Computed values

Formula; Space group; Theory; Volume per atom [Å³/atom]
InMoO4; P-3m1; r²SCAN+U; 18.1